ordered PbHf₀.₅Ti₀.₅O₃ (Amm2) by DFT (PBEsol) -> computed energy band gap 2.2 eV